Simulation summary

* orthorhombic ZrNb₂AlC₂ (Cmcm): DFT (r2SCAN) bulk modulus B 188 GPa
* fcc Pt(111)/orthorhombic TiGe₂(010), fit 4: r2SCAN+rVV10 work of separation (WoS) 4.26 J m-2, minimum interfacial distance 2.38 Å, contact potential difference V_CPD 1.03 eV
* hexagonal TaSi₂(101̄0) on a cubic CaS(100) substrate, fit 2: r2SCAN+rVV10 with HSE06 band edges (remark: this method failed a lab check: a barrier's change between two metals on one substrate) electron Schottky barrier 0.979 eV, hole Schottky barrier 2.42 eV
* Mo(110) on Sc2Si2O7(110) (thortveitite structure): r2SCAN+rVV10 with HSE06 band edges electron Schottky barrier 1.55 eV
* P-3m1 TiTe2(0001) on P-3m1 CaMg2Bi2(0001): r2SCAN+rVV10 with HSE06 band edges (remark: this method failed a lab check: a barrier's change between two metals on one substrate) electron Schottky barrier 1.21 eV